| compound | case | functional | remark | result |
|---|---|---|---|---|
| amorphous Si₃N₄ with 4.3×10¹⁴ cm⁻² NH₂ and 4.3×10¹⁴ cm⁻² NH | RuO4 adsorbed on a full inhibitor layer of acetylacetone (enol) (bound by Hacac + NH2* → C5H7O2* + NH3; 3.4 per nm²), less one molecule per cell,, lateral cell area: 1.16 nm² | r²SCAN+rVV10 | one patch of a glass that a learned potential made; the slab has a lower form | nearest-neighbour distance from the molecule's O to surface H 2.14 Å; Δz of the precursor's Ru from the undisturbed layer's top heavy atom, positive above it -0.7 Å; Bader net charge of the adsorbate -0.14 e |
| TiN(111), with a full layer of O in the places of the next N, and H on one O in three | ethanol adsorbed, 0.93 nm² cell | r²SCAN+rVV10 | - | nearest-neighbour distance from the molecule's O to surface H 1.63 Å; nearest-neighbour distance from the molecule's H to surface O 1.89 Å; Bader net charge of the adsorbate 0.03 e |
| Cu₂O(100) with bridging OH at an areal density of 5.6/nm², standing in for copper's native oxide | butanal adsorbed, lateral cell area: 1.43 nm² | r²SCAN+rVV10 | - | nearest-neighbour distance from the molecule's O to surface H 1.79 Å; Bader net charge of the adsorbate -0.01 e |
| amorphous Al2O3 with 7.2 OH per nm² | MoO2Cl2 adsorbed on a full inhibitor layer of chlorotrimethylsilane (bound by SiMe3Cl + H* → SiC3H9* + HCl; 2.7 per nm²), 1.11 nm² cell | r²SCAN+rVV10 | one patch of a glass that a learned potential made; the slab has a lower form | nearest-neighbour distance from the molecule's O to surface H 2.13 Å; nearest-neighbour distance from the molecule's O to surface Al 2.09 Å; Δz of the precursor's Mo from the undisturbed layer's top heavy atom, positive above it -0.9 Å; Bader net charge of the adsorbate -0.03 e |
| methylated a-SiO₂ slab modeling SiOCH, bearing 2.8 Si-CH₃ groups and 1.4 OH groups per nm² | 2,2,6,6-tetramethyl-3,5-heptanedione (enol) adsorbed, lateral cell area: 1.45 nm² | r²SCAN+rVV10 | one patch of a glass that a learned potential made; the slab may have a lower form | nearest-neighbour distance from the molecule's O to surface H 1.66 Å; Bader net charge of the adsorbate 0.04 e |